DFT results

formula & symmetry & method & remark & Ge$_3$SiO$_8$–Sn$_3$SiO$_8$ mixing energy (P2/m endmembers as reference) [meV per atom] \\
\hline
monoclinic GeO$_8$SiSn$_2$ & P2/m & GGA-PBE & doubtful: the cell and its end members may not have kept one structure & 25.31 \\